formula  space group  case  theory  remark  result
HF/α-Al$_{2}$O$_{3}$(1$\bar{1}$02) adsorption system (1.6 molecules nm⁻², initially clean surface)  -  reaction HF(g) → HF(surface, split or whole), 1.22 nm² cell  RPA@PBEsol//r2SCAN+rVV10  not checked against measurements  average ΔE of reaction over the coverage range from zero to the present coverage -2.10 eV
C in place of one Ti atom in the top plane of the Ti(0001) surface  -  C relaxes off the site  RPBE on rescaled rev-vdW-DF2 geometries  the same calculation in rev-vdW-DF2 missed its lab check on pure metals; magnetic, but relaxed without spin  formation energy of substitutional C at the Ti site with respect to CH$_{4}$(g) − 2 H$_{2}$(g) and Ti(s) 1.11 eV
gas-phase protolysis RhCp(CO)2 + HBr → RhBr(CO)$_{2}$ + CpH  -  -  ωB97M-V//ωB97X-D3(BJ)  this method missed its lab check on transition metals' reaction enthalpies  reaction enthalpy ΔH$_{r}$ (298 K) 80.3 kJ mol⁻¹; Gibbs free energy change for the reaction at 100 °C and 1 bar 67.8 kJ mol⁻¹; Gibbs free energy change for the reaction at 200 °C and 1 bar 64.5 kJ mol⁻¹; Gibbs free energy change for the reaction at 300 °C and 1 bar 61.4 kJ mol⁻¹; Gibbs free energy change for the reaction at 400 °C and 1 bar 58.5 kJ mol⁻¹
one Ca atom on free-standing monolayer 1T-PtSe2 with one Pt vacancy  -  where it lands from above  r2SCAN+rVV10  this method missed its lab check; the atom pulls one of the sheet's from its place  height above the mid-plane of the sheet 0.15 Å
gaseous WCl(OH)  -  name: chloro(hydroxo)tungsten  binary-encounter-Bethe (BEB) theory on G0W0 levels//ωB97X-D3(BJ)  not checked against measurements; a ground state's spin is unsure  Maxwell-averaged electron ionisation rate coefficient ⟨σv⟩ at T$_{e}$ = 2 eV 9.9e-16 m³/s; Maxwell-averaged electron ionisation rate coefficient ⟨σv⟩ at T$_{e}$ = 3 eV 5.3e-15 m³/s; Maxwell-averaged electron ionisation rate coefficient ⟨σv⟩ at T$_{e}$ = 5 eV 2.5e-14 m³/s; Maxwell-averaged electron ionisation rate coefficient ⟨σv⟩ at T$_{e}$ = 10 eV 1e-13 m³/s
tetragonal P4mm BaTiO$_{3}$(001) ferroelectric capacitor with Pt(001) electrodes under short-circuit boundary conditions  -  25 cation planes thick, ending in BaO, fcc Pt strained to fit the film, abrupt single-domain model, planes counted from the interface that the polarization points away from  r2SCAN+rVV10  not checked against measurements  out-of-plane polar cation–anion displacement in cation layer 19 0.14 Å; out-of-plane polar cation–anion displacement in cation layer 20 0.15 Å; out-of-plane polar cation–anion displacement in cation layer 21 0.14 Å; out-of-plane polar cation–anion displacement in cation layer 22 0.15 Å; out-of-plane polar cation–anion displacement in cation layer 23 0.15 Å; out-of-plane polar cation–anion displacement in cation layer 24 0.14 Å
NiAl (nickel monoaluminide)  #221  random substitution of nickel by chlorine, 6.1 per 100 lattice sites, or 12% of the Ni sites  r2SCAN on PBEsol geometries  many defects may have changed form on relaxing  approximate percentage of the projected density of states at E$_{F}$ on Ni atoms 87 %; approximate percentage of the projected density of states at E$_{F}$ on Al atoms 11 %; approximate percentage of the projected density of states at E$_{F}$ on Cl atoms 2 %
Si–Ge bond oxidation reaction between SiH$_{2}$(OH)-GeH$_{3}$ (cluster representation of SiGe) and the aqueous H$_{2}$O$_{2}$/HCl system  -  3 further explicit waters, etchant at 1 mol/L, its parts already together, multistep oxidation  ωB97M-V/C-PCM//B3LYP-D4  this method missed its lab check; ωB97M-V's barriers for Ge and SiGe are far above those from measured etch rates  activation free energy at 25 °C (largest rise from the reactants or any earlier minimum) 85.5 kJ mol⁻¹; log10 of the Eyring rate constant per bond (s⁻¹) at 25 °C and 1 M preassociated etchant -2.2